| Crystal | Case | Functional | Remark | Result |
|---|---|---|---|---|
| the aqueous cleavage of the Si-N bond of SiH2(NH2)-NHSiH3 (a cluster model of hydrogen-rich nitride or polysilazane) by water | 3 further explicit waters, in pure water, associative path | DLPNO-CCSD(T)/CBS//B3LYP-D4 plus ωB97M-V/SMD solvation | this method missed its lab check | Gibbs energy of the reactant complex relative to the separated reactants (25 °C) 18.1 kJ/mol; Gibbs energy of the first transition state relative to the separated reactants (Si-O forms, 25 °C) 89.8 kJ/mol; Gibbs energy of the first intermediate relative to the separated reactants (adduct, 25 °C) -9.5 kJ/mol; Gibbs energy of the second transition state relative to the separated reactants (H transfer, 25 °C) 34.1 kJ/mol; Gibbs energy of the second intermediate relative to the separated reactants (adduct, 25 °C) 30.4 kJ/mol; Gibbs energy of the third intermediate relative to the separated reactants (adduct, 25 °C) 3.3 kJ/mol |
| OH⁻-mediated Si–N bond scission in the SiCN model cluster Si(CH3)(OH)2-NHSiH3 in water | 3 further explicit waters, etchant at 1 mol/L, associative path | DLPNO-CCSD(T)/CBS//B3LYP-D4 plus ωB97M-V/SMD solvation | this method missed its lab check | Gibbs energy of the reactant complex relative to the separated reactants (25 °C) 8.4 kJ/mol; Gibbs energy of the first transition state relative to the separated reactants (Si-O forms, 25 °C) 56.7 kJ/mol; Gibbs energy of the intermediate relative to the separated reactants (adduct, 25 °C) 38.3 kJ/mol; Gibbs energy of the second transition state relative to the separated reactants (Si-N breaks and H transfer, 25 °C) 70.2 kJ/mol; Gibbs energy of the product complex relative to the separated reactants (25 °C) -34.2 kJ/mol |
| OH⁻-mediated Si–O bond scission in the SiO2 model cluster SiF3-OSi(OSiH3)3 in water | 3 further explicit waters, etchant at 1 mol/L, associative path | PBE0-D3(BJ)/SMD//B3LYP-D4 | this method missed its lab check | Gibbs energy of the reactant complex relative to the separated reactants (25 °C) 33.5 kJ/mol; Gibbs energy of the first intermediate relative to the separated reactants (adduct, 25 °C) -78.4 kJ/mol; Gibbs energy of the second transition state relative to the separated reactants (Si-O forms, 25 °C) -45.5 kJ/mol; Gibbs energy of the second intermediate relative to the separated reactants (adduct, 25 °C) -51.7 kJ/mol; Gibbs energy of the third transition state relative to the separated reactants (Si-O breaks and 3 H transfers, 25 °C) -9.7 kJ/mol; Gibbs energy of the product complex relative to the separated reactants (25 °C) -64.5 kJ/mol |
| NH2O⁻-induced splitting of the Si–N bond of the water-solvated silicon nitride cluster Si(NH2)3-N(SiH3)2 | 3 further explicit waters, etchant at 1 mol/L, associative path | PBE0-D3(BJ)/SMD//B3LYP-D4 | this method missed its lab check | Gibbs energy of the reactant complex relative to the separated reactants (25 °C) 16.9 kJ/mol; Gibbs energy of the first transition state relative to the separated reactants (Si-O forms, 25 °C) 92.1 kJ/mol; Gibbs energy of the intermediate relative to the separated reactants (adduct, 25 °C) 33.8 kJ/mol; Gibbs energy of the second transition state relative to the separated reactants (Si-N breaks, 25 °C) 61.1 kJ/mol; Gibbs energy of the product complex relative to the separated reactants (25 °C) 7.1 kJ/mol |
| aqueous cleavage of the Si-O bond of Si(CH2SiH3)(OH)2-OSiH3 (a cluster model of a low-k film or a silane's monolayer) by water | 3 further explicit waters, in pure water, associative path | ωB97M-V/C-PCM//B3LYP-D4 | this method missed its lab check | Gibbs energy of the reactant complex relative to the separated reactants (25 °C) 12.1 kJ/mol; Gibbs energy of the intermediate relative to the separated reactants (adduct, 25 °C) 108.2 kJ/mol; Gibbs energy of the product complex relative to the separated reactants (25 °C) 29.9 kJ/mol |
| the aqueous cleavage of the Si-Si bond of Si(SiH3)2(OH)-SiH3 (a cluster model of silicon) by F⁻ | 2 further explicit waters, etchant at 1 mol/L, associative path | PBE0-D3(BJ)/SMD//B3LYP-D4 | this method missed its lab check | Gibbs energy of the reactant complex relative to the separated reactants (25 °C) -2.6 kJ/mol; Gibbs energy of the first transition state relative to the separated reactants (Si-F forms, 25 °C) 41.1 kJ/mol; Gibbs energy of the first intermediate relative to the separated reactants (adduct, 25 °C) 29.0 kJ/mol; Gibbs energy of the second transition state relative to the separated reactants (Si-Si breaks, 25 °C) 52.9 kJ/mol; Gibbs energy of the second intermediate relative to the separated reactants (with the bond broken and a new group on the center, 25 °C) 46.8 kJ/mol; Gibbs energy of the product complex relative to the separated reactants (25 °C) -46.6 kJ/mol |
| oxidative reaction of CH3C(O)OOH with the Si–Si linkage of the silicon model cluster SiH2(OH)–Si(OH)3 in aqueous medium | 3 further explicit waters, etchant at 1 mol/L, multistep oxidation | r²SCAN-D4/SMD//B3LYP-D4 | this method missed its lab check | Gibbs energy of the reactant complex relative to the separated reactants (25 °C) 2.4 kJ/mol; Gibbs energy of the first transition state relative to the separated reactants (Si-O forms, 25 °C) 61.5 kJ/mol; Gibbs energy of the intermediate relative to the separated reactants (with the bond whole, 25 °C) 42.3 kJ/mol; Gibbs energy of the second transition state relative to the separated reactants (Si-O forms, Si-Si breaks and O-O breaks, 25 °C) 35.4 kJ/mol; Gibbs energy of the product complex relative to the separated reactants (25 °C) -572.8 kJ/mol |
| Ga–N bond cleavage in Ga(OH)2(H2O)-NH2 (a cluster model of GaN) by H3PO4 in aqueous solution | 3 further explicit waters, etchant at 1 mol/L, a path on which the metal first binds the new group | r²SCAN-D4/SMD//B3LYP-D4 | this method missed its lab check; includes the metal's uptake of water; the metal may hold too few waters | Gibbs energy of the reactant complex relative to the separated reactants (25 °C) -8.8 kJ/mol; Gibbs energy of the first transition state relative to the separated reactants (Ga-O forms and 2 H transfers, 25 °C) 2.1 kJ/mol; Gibbs energy of the intermediate relative to the separated reactants (with the bond whole and a new group other than water on the metal, 25 °C) -32.9 kJ/mol; Gibbs energy of the second transition state relative to the separated reactants (Ga-N breaks, 25 °C) 19.0 kJ/mol; Gibbs energy of the product complex relative to the separated reactants (25 °C) -40.6 kJ/mol |